Crystal	Symmetry	Case	Theory	Defect formation energy at mid-gap [eV]
hexagonal In₂SrP₂	P6₃/mmc, #194	Si_P center, in the growth that favours it most	r2SCAN+rVV10 with HSE06 band edges	0.38